Computed values

compound; symmetry; case; theory; result
La₃Ni₂Ge₄(001); C2/m, No. 12; Ge termination above La; r2SCAN; shift of the outer Ge atoms toward the vacuum, relative to the slab midplane -0.13 angstrom
Ag₂GaAlO₄(10-10); P-3m1, No. 164; AgO₂ termination above GaAl; r2SCAN; shift of the outer Ag atoms toward the vacuum, relative to the slab midplane 0.08 angstrom
SnMoF₅(110); C2/c, No. 15; Sn termination above 2 F; r2SCAN+U; shift of the outer Sn atoms toward the vacuum, relative to the slab midplane -0.10 angstrom
BiAsS₃(101); Pnma, No. 62; S termination above AsS and S; r2SCAN+rVV10; shift of the outer S atoms toward the vacuum, relative to the slab midplane 0.24 angstrom
Mn₂AlB₂(201); P4/mbm, No. 127; B termination above Mn; r2SCAN; shift of the outer B atoms toward the vacuum, relative to the slab midplane 0.03 angstrom
Na₂Te(111); Fm-3m, No. 225; Na termination above Te; r2SCAN+rVV10; shift of the outer Na atoms toward the vacuum, relative to the slab midplane -0.13 angstrom
Eu₂Rh₅B₄(111); Fmmm, No. 69; a half-occupied layer of Rh termination above Eu; r2SCAN; shift of the outer Rh atoms toward the vacuum, relative to the slab midplane -0.10 angstrom
SrSiS₃(100); C2/m, No. 12; Sr termination above 2 S; r2SCAN; shift of the outer Sr atoms toward the vacuum, relative to the slab midplane -1.18 angstrom